Q: What does PBE0-D3(BJ)/SMD//B3LYP-D4 give for the Si–Si bond-breaking reaction of F⁻ with SiF3-Si(SiH3)2GeH3, a cluster model for SiGe, in water (associative attack at 1 molar etchant, with 3 more water molecules included explicitly) (remark: this method missed its lab check)?
A: The ΔG for forming the first intermediate, an adduct, from the separate reactants at 25 °C is -18.3 kJ/mol, the Gibbs energy at 25 °C of the second transition state, where the silicon–oxygen bond forms, referenced to infinitely separated reactants is 7.9 kJ/mol, the free energy of intermediate 2 (an adduct) with respect to the isolated reactants at 25 °C is -5.0 kJ/mol, the Gibbs free energy of intermediate 3 (bond cleaved, new group on the central atom) relative to the separated reactants at 25 °C is 5.4 kJ/mol and the G_rel of the product complex (25 °C, reference: infinitely separated reactants) is -95.2 kJ/mol.